{"compound": "ferroelectric lithium tantalate", "space_group": "No. 161", "system": "Cu dopant on a Li site (Cu_{Li})", "method": "r2SCAN", "d_min(Cu–O), q = +4 [angstrom]": 1.91, "displacement of Cu from the lattice site in charge state +4 [angstrom]": 0.30, "d_min(Cu–O), q = +3 [angstrom]": 1.90, "displacement of Cu from the lattice site in charge state +3 [angstrom]": 0.25, "d_min(Cu–O), q = +2 [angstrom]": 2.01, "displacement of Cu from the lattice site in charge state +2 [angstrom]": 0.22}
{"compound": "rutile SnO2", "space_group": "P42/mnm", "system": "Cu on Sn's site", "method": "HSE06", "d_min(Cu–O), q = +1 [angstrom]": 1.94, "displacement of Cu from the lattice site in charge state +1 [angstrom]": 0.02, "d_min(Cu–O), q = 0 [angstrom]": 1.95, "displacement of Cu from the lattice site in charge state 0 [angstrom]": 0.08, "d_min(Cu–O), q = -1 [angstrom]": 2.02, "displacement of Cu from the lattice site in charge state -1 [angstrom]": 0.00}
{"compound": "hexagonal germanium dioxide", "system": "interstitial Cu atom (Cu_{i})", "method": "r2SCAN", "d_min(Cu–O), q = +2 [angstrom]": 1.90}
{"compound": "ZrO2", "space_group": "Pca21", "system": "Cu on Zr's site", "method": "r2SCAN", "d_min(Cu–O), q = -1 [angstrom]": 1.97, "displacement of Cu from the lattice site in charge state -1 [angstrom]": 0.30, "d_min(Cu–O), q = -3 [angstrom]": 1.90, "displacement of Cu from the lattice site in charge state -3 [angstrom]": 0.97}
{"compound": "HfO2", "space_group": "Pca21", "system": "interstitial Cu", "method": "HSE06", "d_min(Cu–O), q = +3 [angstrom]": 1.78, "d_min(Cu–O), q = +2 [angstrom]": 1.84, "d_min(Cu–O), q = +1 [angstrom]": 1.88, "d_min(Cu–O), q = -1 [angstrom]": 2.01}
{"compound": "B-tantalum pentoxide", "space_group": "No. 15", "system": "interstitial Cu atom (Cu_{i})", "method": "DD-RSH-CAM", "d_min(Cu–O), q = +3 [angstrom]": 1.89, "d_min(Cu–O), q = +2 [angstrom]": 1.92, "d_min(Cu–O), q = +1 [angstrom]": 1.95}
{"compound": "cubic Sc2O3", "space_group": "Ia-3", "system": "Cu on Sc's site, on the 8a site with 6 O neighbours at a mean 2.12 Å", "method": "DD-RSH-CAM", "d_min(Cu–O), q = -2 [angstrom]": 2.08, "displacement of Cu from the lattice site in charge state -2 [angstrom]": 0.61}
{"compound": "cubic strontium titanate", "system": "Cu dopant on a Ti site (Cu_{Ti})", "method": "r2SCAN", "remark": "this charge state isn't settled", "d_min(Cu–O), q = +1 [angstrom]": 1.90, "displacement of Cu from the lattice site in charge state +1 [angstrom]": 0.00}